DFT results

Ho2CuGe6 (Amm2) by r2SCAN => cell volume per atom 19.1 Å^3/atom
CoLa<sub>3</sub>Ge<sub>2</sub> (Pnma) by r2SCAN => germanium 4s occupation number per atom 1.4, occupied Ge 4s band centre relative to E<sub>F</sub> -8.09 eV, germanium 4p occupation number per atom 3.0, occupied Ge 4p band centre relative to E<sub>F</sub> -1.90 eV
RaLiSb (P6<sub>3</sub>/mmc) by r2SCAN+rVV10 shifted to the HSE06 gap => refractive index at 589 nm (E ⊥ c) 3.97, index of refraction for c-polarized light (589 nm) 3.72
hauerite (manganese disulfide) (Pa-3) by r2SCAN => manganese 3d occupation number per atom 5.3, occupied Mn 3d band center relative to the valence band maximum -3.18 eV, sulfur 3p occupation number per atom 4.6, occupied S 3p band center relative to the valence band maximum -4.36 eV
Pd<sub>2</sub>Y<sub>3</sub>La<sub>2</sub> (C2/m) by r2SCAN => plasma energy ħω_p 2.46 eV, root-mean-square Fermi velocity 2.76 ×10⁵ m/s, ρ<sub>0λ</sub> product 24.2 ×10⁻¹⁶ Ω m², min. plasma freq. 2.32 eV, maximum plasma frequency 2.66 eV, resistivity–mean free path product along the best axis 21.1 ×10⁻¹⁶ Ω m²
CoSrO<sub>2</sub>Br (Cmcm) by HSE06 => computed band gap E<sub>g</sub> 3.53 eV
U<sub>2</sub>CeK<sub>2</sub>S<sub>6</sub> (C2/m) by r2SCAN+rVV10 => electric field gradient V<sub>zz</sub> at K -1.30 ×10²¹ V/m², (V<sub>xx</sub> − V<sub>yy</sub>)/V<sub>zz</sub> at the K site 0.12, magnitude of e²qQ/h at the K site 1.90 MHz, maximum potassium nuclear quadrupole resonance (NQR) frequency 0.951 MHz
ScAgSn (F-43m) by HSE06 => computed band gap E<sub>g</sub> 0.00 eV
La3Sc2Zn3 (Immm) by r2SCAN => stiffness matrix element C<sub>44</sub> 16.6 GPa, stiffness matrix element C<sub>55</sub> 38.1 GPa, stiffness matrix element C<sub>66</sub> 39.4 GPa
La<sub>6</sub>Ge<sub>3</sub>S<sub>14</sub> (P3) by r2SCAN => sulfur 3p occupation number per atom 4.6, occupied S 3p band center relative to the valence band maximum -2.76 eV
MnSeS (C2/m) by r2SCAN+rVV10 => electric field gradient V<sub>zz</sub> at Se 1.97 ×10²¹ V/m², (V<sub>xx</sub> − V<sub>yy</sub>)/V<sub>zz</sub> at the Se site 0.81, electric field gradient V<sub>zz</sub> at S -2.91 ×10²¹ V/m², (V<sub>xx</sub> − V<sub>yy</sub>)/V<sub>zz</sub> at the S site 0.01, magnitude of e²qQ/h at the S site 4.89 MHz, maximum sulfur nuclear quadrupole resonance (NQR) frequency 2.44 MHz
Au<sub>2</sub>NiZnO<sub>6</sub> (C2/c) by r2SCAN+U => electric field gradient V<sub>zz</sub> at Zn -5.99 ×10²¹ V/m², (V<sub>xx</sub> − V<sub>yy</sub>)/V<sub>zz</sub> at the Zn site 0.17, magnitude of e²qQ/h at the Zn site 17.7 MHz, maximum zinc nuclear quadrupole resonance (NQR) frequency 5.27 MHz, electric field gradient V<sub>zz</sub> at Ni -1.68 ×10²¹ V/m², (V<sub>xx</sub> − V<sub>yy</sub>)/V<sub>zz</sub> at the Ni site 0.45
BiCa<sub>3</sub>Te<sub>4</sub> (I4/mmm) by r2SCAN+rVV10 => plasma energy ħω_p 4.26 eV, root-mean-square Fermi velocity 14.7 ×10⁵ m/s, ρ<sub>0λ</sub> product 39.6 ×10⁻¹⁶ Ω m², min. plasma freq. 0.22 eV, maximum plasma frequency 5.22 eV, resistivity–mean free path product along the best axis 26.4 ×10⁻¹⁶ Ω m²
Cu<sub>3</sub>Pt<sub>4</sub>Hf (I4/mmm) by r2SCAN => average Bader charge of Hf 1.95 e, average Bader charge of Pt -0.71 e, average Bader charge of Cu 0.29 e
ZrTiMn11 (Cm) by r2SCAN => average Bader charge of Zr 1.40 e, average Bader charge of Ti 1.03 e, average Bader charge of Mn -0.22 e
GaCuPd<sub>14</sub> (Amm2) by r2SCAN => saturation magnetisation μ_0M_s 0.17 T, spin polarisation P(E<sub>F</sub>) -56 %